| Compound | Symmetry | System | Theory | Result |
|---|---|---|---|---|
| F6SrZn2 | C2/m | - | DFT (PBEsol) | mean atomic volume 15 Å³/atom |
| Al2B3N4Sb | Imm2 | - | DFT (PBEsol) | formation energy from the elements -0.4 eV per atom |
| Ge3Si | R3m | +1.5% biaxial strain in the (0001) plane | GFN1-xTB (tight binding) | lowest optical-branch frequency at the BZ center (negative for an imaginary mode) 47.63 cm-1 |
| CsCl2 | I4/mmm | -1.5% uniaxial strain along [100] | r2SCAN meta-GGA | static εr 9 |
| CaMg5As4 | P-3m1 | - | HSE06 hybrid DFT | formation energy from the elements -0.9 eV per atom |
| C2MoTa2W | Pm | - | PET-OMat-S (machine-learned potential) | mean atomic volume 13 Å³/atom |
| Tl3H2F | Immm | at 1.5 GPa | PBEsol+D3(BJ) | electronic DOS in a window of about ±0.2 eV centered on the Fermi energy 0.160 states/eV per atom |
| HfN2Nb | P63/mmc | - | PET-MAD-S 1.6 (machine-learned potential) | mean atomic volume 11 Å³/atom |
| Al4AsB2Sb5 | P3m1 | - | B3PW91 | calculated band gap 0.9 eV |
| Cs2S3TeY2 | P3m1 | -4.5% biaxial strain in the (0001) plane | DFT (PBEsol) | calculated band gap 0.1 eV |
| Nb2WZn | P4/mmm | - | WC | electronic DOS in a window of about ±0.4 eV centered on the Fermi energy 0.560 states/eV per atom |
| YCu3As2 | P-3m1 | - | PBEsol+SOC | electronic DOS in a window of about ±0.2 eV centered on the Fermi energy 0.090 states/eV per atom |